Zn4B6O12Se (space group I-43m) was studied in r²SCAN (remark: signs depend on the cell's orientation), where its clamped-ion electro-optic coefficient r41 equals -0.29 pm/V.

tetragonal Al₂SeSi (space group I4̄2d) was studied in r²SCAN (remark: signs depend on the cell's orientation), where its clamped-ion electro-optic coefficient r63 equals 2.16 pm/V and its clamped-ion electro-optic coefficient r41 equals 2.08 pm/V.

hexagonal Ca₄F₁₄Zn₃ (space group P6̄2m) was studied in r²SCAN (remark: signs depend on the cell's orientation), where its clamped-ion electro-optic coefficient r11 equals -0.13 pm/V.

chalcopyrite lithium indium telluride was studied in r2SCAN and r2SCAN+rVV10 (remark: signs depend on the cell's orientation), where its clamped-ion electro-optic coefficient r63 equals -4.63 pm/V and its clamped-ion electro-optic coefficient r41 equals -4.35 pm/V.